HfCl4 adsorbate on the (0001) surface of α-quartz SiO2 with a geminal silanol coverage of 9.7 per nm², coverage 0.70 × 10¹⁴ cm⁻², molecular state; RPA+rSE@PBEsol//r2SCAN+rVV10 (remark: not checked against measurements); adsorption energy (negative if bound): -1.22 eV